First-principles data

At the DFT-r2SCAN level, a free-standing wire, 0.61 nm across and running along [21̄1̄0], of TaN (tantalum nitride) [P6̄m2] (8 atoms/cell, cell formula Ta₄N₄) shows a share of the bulk's bonds lost in the ideal cut (bonds of up to 2.67 Å) of 33 % and a share of undercoordinated atoms in the ideal cut of 88 %.
At the DFT-r2SCAN level, a free-standing wire, 0.86 nm across and running along [111], of Mo [Im3̄m] (10 atoms per period) shows a share of the bulk's bonds lost in the ideal cut (bonds of up to 3.28 Å) of 31 % and a share of undercoordinated atoms in the ideal cut of 80 %.